{"compound": "ordered CdTe0.5Se0.25S0.25", "space_group": "#82", "method": "r2SCAN+rVV10", "ρ [g/cc]": 5.57, "formation energy ΔEcp relative to the most competing phases [meV atom⁻¹]": 14, "E_coh per atom [eV per atom]": 2.64}
{"compound": "Ba3Ge2Te6", "space_group": "R-3c", "method": "hybrid DFT (HSE06)", "formation energy per atom [eV per atom]": -1.2}